formula	system	theory	remark	decimal log of the ratio of uptake rates on oxidized Cu and on SiO2 at 250 °C
Cu2O(100) with 5.6 bridging OH per nm² (a model of copper's native oxide) versus amorphous SiO2 with 4.1 OH per nm²	initial uptake of MoCl5 after the inhibitor (dimethylamino)trimethylsilane (100 Pa; a layer with a one-molecule gap in each cell wherever it stays), precursor at 10 Pa	transition-state theory on HSE06-D3(BJ)//r2SCAN+rVV10 (no better than guessing on published processes)	r2SCAN+rVV10 missed its lab check on sticking probabilities; first steps on ideal surfaces, not a film's selectivity; one patch of a glass that a learned potential made; the slab has a lower form; this approach missed its lab check on selectivity; uptake on oxidised Cu may be too high	6.4